Simulation summary

Q: What does harmonic transition-state theory on optB88-vdW//rev-vdW-DF2 give for the decomposition of *HCOOH to *HCO and *OH on CO-modified Mo(110) (CO coverage 7.1 nm⁻²) (lateral cell area: 1.12 nm²) (remark: the same calculation in rev-vdW-DF2 missed its lab check on clean surfaces' barriers; the layer rearranges into a higher form than its reference, and a lower one may exist)?
A: The log10 of the reverse reaction rate per site in s⁻¹ at unit coverages and 300 °C is -0.8.